InSrSiH (P3m1) by B3PW91 → calculated bandgap 1.44 eV